N₂H₄* on CH₂CHCHCH₂-precovered Ru(0001), 2.0 CH₂CHCHCH₂ nm⁻² (1.02 nm² cell) was studied in r2SCAN+rVV10//rev-vdW-DF2 (remark: the same calculation in rev-vdW-DF2 missed its lab check on clean surfaces), where its adsorption energy E_ads (negative = bound) equals -1.30 eV and its coverage-induced change in adsorption energy from the clean surface (positive if weaker) equals 0.62 eV.
Within rev-vdW-DF2, chd adsorbed on Ir(111) precovered with 5.8 CO per nm² (1.03 nm² cell, chd: 1,3-cyclohexadiene) (remark: this method missed its lab check on clean surfaces; the layer rearranges into a higher form than its reference, and a lower one may exist) is found to have an adsorption energy E_ads (negative = bound) of -1.84 eV and a coverage-induced change in adsorption energy from the clean surface (positive if weaker) of 0.69 eV.